Within r2SCAN, CoPt8 (I4/mmm) (P = 5 GPa) is found to have a unit-cell edge length a of 8.255 Å, a c-axis length of 3.875 Å, a density of 20.37 g cm⁻³, a mean distance to the closest neighbouring atom of 2.701 Å, a min. Co–1NN distance of 2.711 Å and a longest Co–X distance (X = first-shell neighbor) of 2.716 Å.
Within MACE-MPA-0 (machine-learned potential), AgSbAs2 (I-42d) is found to have an elastic stiffness constant C44 of 12.50 GPa, a ν (Hill average) of 0.402, a polycrystalline longitudinal sound velocity of 3.453 km s⁻¹, a S-wave velocity of the polycrystalline material of 1.397 km s⁻¹ and a θ_D^el of 155.3 K.
ordered Mg0.5Zn0.5Se0.5S0.5 (P1) (biaxially strained by +2.4% in the (001) plane) was studied in GLLB-SC, where its calculated smallest direct gap equals 3.381 eV.
Within HSE06+D3(BJ), HfZrS3Te (P3m1) (+1.5% biaxial strain in the (0001) plane, other dimensions held) is found to have a calculated electronic band gap of 0.00 eV.